Simulation summary

amorphous gallium zinc oxide with an atomic Ga:Zn ratio of 5:1, O atom (bonded to 3 Ga; 3.01 Å from the defect) at interstitial H (charge -1; as a hydroxyl; nearest metals Ga at 2.4 Å, Ga at 2.6 Å, Zn at 2.7 Å, Ga at 3.0 Å and Ga at 3.2 Å) by DFT (r2SCAN) (remark: such values missed their lab check; a learned potential made the glass; metals trap two of the electrons; includes a lasting rearrangement of the glass) → ¹⁷O NMR quadrupolar coupling parameter C_Q 5.04 MHz, asymmetry ηQ of the quadrupole coupling tensor 0.11
amorphous indium gallium oxide with an atomic In:Ga ratio of 1:2, O atom (bonded to 2 In and 1 Ga; 2.36 Å from the defect) at interstitial H (charge -1; as a hydroxyl; nearest metals Ga at 2.3 Å, In at 2.5 Å, In at 2.5 Å, In at 2.8 Å and Ga at 3.1 Å) by HSE06 on r2SCAN geometries (remark: such values missed their lab check; a learned potential made the glass; metals trap two of the electrons, and in HSE06 such forms are almost never as stable as charge +1; includes a lasting rearrangement of the glass) → ¹⁷O NMR quadrupolar coupling parameter C_Q 5.02 MHz
amorphous In-Ga-Zn oxide (In:Ga:Zn = 1:4:1), O atom (bonded to 3 Ga at 1.84 to 1.98 Å), defect-free, quenched sample 8 by r2SCAN with semicore states (remark: such values missed their lab check; a learned potential made the glass) → ¹⁷O NMR quadrupolar coupling parameter C_Q 5.57 MHz
amorphous gallium zinc oxide with an atomic Ga:Zn ratio of 1:1, O atom (bonded to 2 Ga and 1 Zn at 1.82 to 1.94 Å) (the higher in coupling of 2 such), defect-free, quenched sample 7 by r2SCAN with semicore states (remark: such values missed their lab check; a learned potential made the glass) → ¹⁷O NMR quadrupolar coupling parameter C_Q 5.79 MHz